| crystal | case | functional | result |
|---|---|---|---|
| intermediate formed during Al–O scission of the Al2O3 model cluster AlCl2(H2O)-OAl(OH)2(H2O) by aqueous H3PO4 | 3 further explicit waters, etchant at 1 mol/L, a path on which the metal first binds the new group; at this point: with the bond whole and a new group other than water on the metal | ωB97M-V/SMD//B3LYP-D4 | Wiberg bond order between the central Al and the leaving O 0.37; IAO charge on the central Al atom 1.20 e; IAO atomic charge on the departing O atom -0.88 e |
| second transition state of Al-O bond breaking during aqueous etching of Al2O3 with H3PO4 (modeled by the AlF2(H2O)-OAl(OH)2(H2O) cluster) | 3 further explicit waters, etchant at 1 mol/L, a path on which the metal first binds the new group; at this point: Al-O breaks | ωB97M-V/SMD//B3LYP-D4 | Wiberg bond order between the central Al and the leaving O 0.11 |